First-principles data

crystal  case  method  remark  result
alpha-quartz SiO$_{2}$(0001) bearing 9.7 geminal silanol groups per square nanometer  C atom (bonded to 2 H, and to O and Si of the surface) of intact adsorbed CH2, surface coverage 0.70 nm⁻²  r2SCAN+rVV10  at best metastable, as a reacted form is lower  C-H bond distance 1.09 Å; bond length between adsorbate C and surface O 1.58 Å; bond length between adsorbate C and surface Si 2.06 Å; height above the topmost non-hydrogen atom of the adsorbate-free surface -0.2 Å
adsorbate-free Al(111)  C atom (bonded to H, 2 C and Co; one of 2 alike) of intact adsorbed CoCp(CO)2, surface coverage 0.91 nm⁻²  r2SCAN+rVV10  partly dissociated, with a bond stretched by over 18%  C-H bond distance 1.08 Å; minimum C–C bond length 1.41 Å; longest C–C bond length 1.45 Å; C-Co bond distance 2.28 Å; height above the topmost non-hydrogen atom of the adsorbate-free surface 3.7 Å
amorphous HfO2 with 6.7 OH per nm²  C atom (in CH4AlO; bonded to 3 H and Al) of the adsorbed product of the step O-AlMe2* + H2O → O-AlMe(OH)* + CH4 (earlier: AlMe3 monomer binds at O-H and loses Me as CH4), coverage 0.84 per nm²  r2SCAN+rVV10  one small patch, and a learned potential made the glass; the product may have lower forms  C-H bond distance 1.09 Å; C-Al bond distance 1.94 Å; height above the topmost non-hydrogen atom of the adsorbate-free surface 0.7 Å
hydroxylated bixbyite In2O3(111), with 3.4 bridging OH per nm²  C atom (in C2H6InO; bonded to 3 H and In) of the adsorbed product of the step O-InMe2* + H2O2 → O-InMe(OMe)* + H2O (earlier: InMe3 binds at O-H and loses Me as CH4), coverage 0.56 per nm²  r2SCAN+rVV10  the product may have lower forms  C-H bond distance 1.09 Å; C-In bond distance 2.13 Å; height above the topmost non-hydrogen atom of the adsorbate-free surface 2.9 Å
amorphous Ta2O5 with 4.7 OH per nm²  C atom (bonded to 3 H and C) of intact adsorbed EtOH, coverage 0.79 per nm²  r2SCAN+rVV10  one small patch, and a learned potential made the glass; the surface is metastable, as it has a lower form  C-H bond distance 1.09 Å; carbon–carbon bond length 1.51 Å; height above the topmost non-hydrogen atom of the adsorbate-free surface 0.7 Å
bare anatase TiO2(101)  C atom (bonded to 3 H and C) of intact adsorbed BuSH, coverage 0.86 per nm²  r2SCAN+rVV10  -  C-H bond distance 1.09 Å; carbon–carbon bond length 1.52 Å; height above the topmost non-hydrogen atom of the adsorbate-free surface 2.9 Å
bare, distorted (100) surface of cubic TaN  C atom (bonded to 3 H and C; one of 4 alike) of intact adsorbed SiH2(NEt2)2, surface coverage 0.65 nm⁻²  r2SCAN+rVV10  the thin slab distorts; the surface is metastable, as it has a lower form  C-H bond distance 1.09 Å; carbon–carbon bond length 1.52 Å; height above the topmost non-hydrogen atom of the adsorbate-free surface 3.8 Å
clean m-ZrO$_{2}$(001)  C atom (in C5H7O2; bonded to H and 2 C) of reacted acetylacetone (enol) (split into C5H7O2 (on Zr) and H (on O)), surface coverage 0.93 nm⁻²  r2SCAN+rVV10  the surface is metastable, as it has a lower form; other products may be lower  C-H bond distance 1.08 Å; minimum C–C bond length 1.39 Å; longest C–C bond length 1.40 Å; height above the topmost non-hydrogen atom of the adsorbate-free surface 2.6 Å
adsorbate-free Ir(111)  C atom (bonded to 3 H and C; one of 4 alike) of intact adsorbed Zr(NEtMe)4, surface coverage 0.63 nm⁻²  r2SCAN+rVV10  -  C-H bond distance 1.09 Å; carbon–carbon bond length 1.52 Å; height above the topmost non-hydrogen atom of the adsorbate-free surface 4.3 Å
clean diamond C(100)(2×1), symmetric-dimer reconstruction  C atom (in C5H7O2; bonded to H and 2 C, and to C of the surface) of reacted acetylacetone (enol) (split into C5H7O2 (on C) and H (on C)), surface coverage 0.99 nm⁻²  r2SCAN+rVV10  other products may be lower  C-H bond distance 1.09 Å; minimum C–C bond length 1.54 Å; longest C–C bond length 1.57 Å; d(C_ads–C_surf) 1.51 Å; height above the topmost non-hydrogen atom of the adsorbate-free surface 1.5 Å
silicon (100) surface (2×1) whose dimers each carry one hydrogen atom and one OH group, with all the groups on the same side of the row  C atom (in a molecule with no bond to the surface; bonded to 2 H and 2 C; one of 2 alike) of intact adsorbed BuNH2, surface coverage 0.85 nm⁻²  r2SCAN+rVV10  the surface is metastable, as it has a lower form  C-H bond distance 1.10 Å; carbon–carbon bond length 1.52 Å; height above the topmost non-hydrogen atom of the adsorbate-free surface 2.4 Å
Mo(110) slab with a p(2×1) array of O adatoms in threefold-coordinated hollows (½ monolayer)  C atom (bonded to H, 2 C and Hf; one of 10 alike) of intact adsorbed HfCp2Cl2, surface coverage 0.89 nm⁻²  r2SCAN+rVV10  -  C-H bond distance 1.08 Å; carbon–carbon bond length 1.42 Å; C-Hf bond distance 2.50 Å; height above the topmost non-hydrogen atom of the adsorbate-free surface 3.9 Å
RuAl(110) (clean surface)  C atom (bonded to H and 2 C, and to Ru of the surface; one of 4 alike) of intact adsorbed (benzene)(1,3-cyclohexadiene)ruthenium, surface coverage 1.00 nm⁻²  r2SCAN+rVV10  partly dissociated, with a bond stretched by over 18%; at best metastable, as a reacted form is lower  C-H bond distance 1.09 Å; minimum C–C bond length 1.42 Å; longest C–C bond length 1.49 Å; bond length between adsorbate C and surface Ru 2.27 Å; height above the topmost non-hydrogen atom of the adsorbate-free surface 2.3 Å
amorphous Al2O3 with 7.2 OH per nm²  C atom (bonded to 2 H, N and C; one of 4 alike) of intact adsorbed Hf(NEtMe)4, coverage 0.45 per nm²  r2SCAN+rVV10  one small patch, and a learned potential made the glass; the surface is metastable, as it has a lower form; at best metastable, as a reacted form is lower  C-H bond distance 1.10 Å; C-N bond distance 1.49 Å; carbon–carbon bond length 1.52 Å; height above the topmost non-hydrogen atom of the adsorbate-free surface 0.5 Å
dimer-reconstructed Si$_{0.5}$Ge$_{0.5}$(100) bearing OH on Si and H on Ge in all dimers, in an alternating left-right pattern along the row  C atom (in C3H9Si; bonded to 3 H and Si; one of 3 alike) of reacted SiHMe3 (split into C3H10OSi (with OH from the slab, with no bond to the surface) and H (on Si)), surface coverage 0.82 nm⁻²  r2SCAN+rVV10  one random arrangement of the alloy; other products may be lower  C-H bond distance 1.09 Å; C-Si bond distance 1.87 Å; height above the topmost non-hydrogen atom of the adsorbate-free surface 2.7 Å
clean NiSi(010) surface (indexed in Pnma with b as the shortest axis)  C atom (bonded to 2 H and 2 C) of intact adsorbed CpH, surface coverage 0.89 nm⁻²  r2SCAN+rVV10  the thin slab distorts; the surface is metastable, as it has a lower form  C-H bond distance 1.10 Å; minimum C–C bond length 1.53 Å; longest C–C bond length 1.55 Å; height above the topmost non-hydrogen atom of the adsorbate-free surface 2.3 Å
bare (11$\bar{2}$0) face of 4H-SiC  C atom (in C2H5; bonded to 2 H and C, and to Si of the surface) of reacted ZnEt2 (split into C2H5Zn (on C and Si) and C2H5 (on Si)), surface coverage 0.93 nm⁻²  r2SCAN+rVV10  other products may be lower  C-H bond distance 1.09 Å; carbon–carbon bond length 1.53 Å; bond length between adsorbate C and surface Si 1.89 Å; height above the topmost non-hydrogen atom of the adsorbate-free surface 1.6 Å
adsorbate-free Co(0001)  C atom (bonded to H and 2 C, and to 2 Co of the surface) of intact adsorbed CoCp2, surface coverage 1.19 nm⁻²  r2SCAN+rVV10  partly dissociated, with a bond stretched by over 18%; at best metastable, as a reacted form is lower  C-H bond distance 1.11 Å; carbon–carbon bond length 1.45 Å; distance from C to the nearest surface Co atom 2.21 Å; max. C-Co bond length (adsorbate-substrate) 2.31 Å; height above the topmost non-hydrogen atom of the adsorbate-free surface 1.9 Å
bare zinc-blende ZnS(110)  C atom (bonded to H and 2 C; one of 5 alike) of intact adsorbed aniline, surface coverage 0.82 nm⁻²  r2SCAN+rVV10  -  C-H bond distance 1.08 Å; carbon–carbon bond length 1.39 Å; height above the topmost non-hydrogen atom of the adsorbate-free surface 3.1 Å
AlN(10$\bar{1}$0) (clean surface)  C atom (in C4H10Ga; bonded to 2 H, C and Ga; one of 2 alike) of reacted GaEt3 (split into C4H10Ga (on Al and N) and C2H5 (on Al)), surface coverage 1.08 nm⁻²  r2SCAN+rVV10  other products may be lower  C-H bond distance 1.09 Å; carbon–carbon bond length 1.53 Å; C-Ga bond distance 2.01 Å; height above the topmost non-hydrogen atom of the adsorbate-free surface 2.6 Å